surface reaction CH3CH_ads → CH3_ads + CH_ads over Ru(10-15); rev-vdW-DF2 (remark: not checked against measurements); reaction energy relative to isolated adsorbed species, without coadsorbate interactions: -0.65 eV
reaction Mo(PhEt)* → Mo* + PhEt* on Mo(110), PhEt: ethylbenzene; rev-vdW-DF2 (remark: this method puts whole depositions too far uphill); reaction energy relative to isolated adsorbed species, without coadsorbate interactions: 0.02 eV